RPBE//r2SCAN+rVV10 run on H-Ge(110) surface with each top Ge atom singly terminated, etch step (*Ge)(*GeH)2GeCl + HF(g) → (*Ge)(*GeH)GeClF + *GeH2 (HF breaking the Ge-Ge chain bond), 1.36 nm² cell (remark: not checked against measurements) finished: reactant adsorption energy (negative if bound) = -0.14 eV, reaction energy from separated reactants to product = 1.43 eV, reaction energy ΔE at the best site identified (product minus isolated reactants) = 1.35 eV
HSE06-D3(BJ)//r2SCAN+rVV10 with a ωB97M-V cluster correction run on α-cristobalite SiO2(101) with 4.9 single silanols per nm², reaction O-H* + GeF4 → O-GeF3* + HF (first ligand exchange), 1.63 nm² cell (remark: not checked against measurements) finished: reactant adsorption energy (negative if bound) = -0.59 eV, ΔE from infinitely separated reactants to infinitely separated products = -0.21 eV
HSE06-D3(BJ)//r2SCAN+rVV10 run on β-phase Si₃N₄(0001) at coverages of 6.0 NH₂ nm⁻² and 6.0 NH nm⁻², reaction Al-N-H* + SiH2Cl2 → Al-N-SiH2Cl* + HCl (next cycle's ligand exchange; following N-H* + AlMe3 → N-AlMe2* + CH4 and then N-AlMe2* + NH3 → N-AlMe(NH2)* + CH4 and then N-AlMe(NH2)* + NH3 → N-Al(NH2)2* + CH4; the grafted Al is bonded to one N and two NH2 of the surface), 1.50 nm² cell (remark: not checked against measurements) finished: reactant adsorption energy (negative if bound) = -1.48 eV, ΔE from infinitely separated reactants to infinitely separated products = -0.19 eV, reaction energy ΔE from non-interacting reactants to adsorbed products, desorption not included = -1.04 eV, gaseous product desorption energy = 0.85 eV
RPBE//r2SCAN+rVV10 run on a-InGaZnO₄ (6.9 OH/nm²), reaction O-ZnCl* + H2O → O-Zn(OH)* + HCl (co-reactant's ligand exchange; following O-H* + ZnCl2 → O-ZnCl* + HCl; the grafted Zn is bonded to one O and one OH of the surface), 1.16 nm² cell (remark: not checked against measurements; one patch of a glass that a learned potential made) finished: reactant adsorption energy (negative if bound) = -0.45 eV, ΔE from infinitely separated reactants to infinitely separated products = 1.48 eV, energy of reaction ΔE_r at the most favourable site studied (reactants and products both separated) = 0.76 eV
HSE06-D3(BJ)//r2SCAN+rVV10 run on hydroxylated hexagonal La2O3(0001), with 10.0 OH per nm², reaction O-H* + SiH3(NiPr2) → O-SiH3* + HNiPr2 (first ligand exchange), 1.20 nm² cell (remark: not checked against measurements) finished: adsorption energy before reaction (negative if bound) = -1.10 eV, reaction energy after desorption of the gaseous product, relative to the separated reactants = -1.21 eV, product-complex energy relative to the separated reactants (products adsorbed, not yet desorbed) = -1.74 eV, product desorption energy = 0.53 eV
r2SCAN+rVV10 run on GaN(10-10) clean surface, reaction MeOH → OMe* + H* (dissociative adsorption), 0.99 nm² cell (remark: not checked against measurements) finished: adsorption energy before reaction (negative if bound) = -1.23 eV, reaction energy relative to the separated reactants = -2.16 eV, ΔE_rxn from the separated reactants to the product, at the most favourable site found = -2.45 eV
rev-vdW-DF2//r2SCAN+rVV10 run on clean AlAs(001)-c(4×4)β, reaction AsH3(g) → AsH2* + H* (dissociative adsorption) at the two atoms of one dimer (bare As and bare As), the dimer is the middle one of its block, 1.28 nm² cell (remark: not checked against measurements) finished: reactant adsorption energy (negative if bound) = -0.24 eV
r2SCAN+rVV10 run on otherwise H-covered Si(001)-2×1, reaction Ga(C2H5)3(g) → Ga(C2H5)2* + C2H5* (dissociative adsorption) at neighbouring atoms of two dimers in one row (bare Si and bare Si), 2.36 nm² cell (remark: not checked against measurements) finished: adsorption energy before reaction (negative if bound) = -1.09 eV, reaction energy relative to the separated reactants = -3.22 eV